Computed values

| Formula | Space group | Functional | Theoretical band-gap energy [eV] |
|---|---|---|---|
| Co₃MnSn₂Ti | #166 | r2SCAN | 0.00 |
| Nb4CoP | P4/mcc | PBE | 0.00 |
| AgMgYb | #62 | r2SCAN | 0.00 |
| KNaThF6 | P-3 | HSE06 | 9.41 |
| H₄Li₇P | #139 | PBEsol | 1.43 |
| Mn₂O₃Zn | #164 | HSE06 | 2.41 |
| Al₇Se₁₀ | #155 | HSE06 | 2.97 |
| I₆Pb₂Pt | #14 | r2SCAN | 1.13 |